Q: What does PBEsol+D3 give for the (110) surface of zinc-blende GaP (F-43m) (7.7 Å film)?
A: The surface formation energy is 1.03 J m⁻².
As measured, it has a surface energy of 1.9 J/m² (zinc-blende, (110) face).

Task: estimate the r2SCAN result for a Ga atom occupying a Ge lattice site (site 3 of 3) in Pd4GeSi (P-6) (1 in 6).
Answer: electronic density of states near the Fermi level (within about 0.4 eV) 0.247 states/eV per atom

Task: estimate the HSE06 result for SnGeSi2O8 (Pm).
Answer: calculated widest DOS gap near the Fermi level EF 4.304 eV and calculated HOMO-LUMO gap 4.304 eV

Task: estimate the rSCAN result for B2CTe (R3m).
Answer: electronic density of states near the Fermi level (within about 0.4 eV) 0.197 states/eV per atom

Task: estimate the revPBE result for a film with its surfaces parallel to the (11-20) planes of LaSr (about 12 Å thick, with Ba for the outermost Sr).
Answer: workfunction 0.88 eV

Q: What does PBEsol give for bismuth phosphate (Cmcm)?
A: The calculated smallest valence-to-conduction band gap at the same k-point is 4.045 eV.

Task: estimate the MACE-MPA-0 (machine-learned potential) result for Nb2CN (R-3m).
Answer: formation energy -0.78 eV atom⁻¹

Q: What does PBE give for the (111) surface plane of fluorite-type nickel disilicide (12.5 Å film)?
A: The electronic density of states near the Fermi level (within about 0.2 eV) is 0.313 states/eV per atom.

Task: estimate the TPSS result for Hf substituting for Zr in ZrP2 (Pnma) (1 in 8) (remark: doubtful: it includes the strain energy of another functional's geometry).
Answer: substitution energy 0.20 eV

Task: estimate the SevenNet-l3i5 (machine-learned potential) result for CrMo3N4 (P-3m1) (remark: without LO-TO splitting).
Answer: ω_max(Γ) 635 1/cm

Task: estimate the PBEsol result for a Sr atom occupying an Y lattice site in YAgCs2Cl6 (Fm-3m) (1 in 4).
Answer: substitution energy 2.09 eV

Task: estimate the PBEsol result for a neutral vacant Ge site (next to 4 Ge) in Ge2Si3 (C2/m) (30-atom cell, Si-rich) (remark: doubtful).
Answer: formation enthalpy 2.12 eV